DFT results

Calculations on wolframite-type manganese molybdate (No. 13) with r²SCAN+U+rVV10 yield a magnetic moment per atom of 0.0 Bohr magnetons per atom.
With r²SCAN+rVV10, we obtain for Cu8Cd3Sn4NbTe8Se8 (Cm) a magnetic moment per atom of 0.0 Bohr magnetons per atom.